{"compound": "Ca3PtIn5", "space_group": "No. 189", "method": "r²SCAN", "interband part of Im ε(ω) at a photon energy of 3 eV": 9.1, "interband part of Im ε(ω) at a photon energy of 5 eV": 4.1}
{"compound": "PdAgAl2", "space_group": "No. 123", "method": "r²SCAN", "interband part of Im ε(ω) at a photon energy of 3 eV": 12, "interband part of Im ε(ω) at a photon energy of 5 eV": 5.1}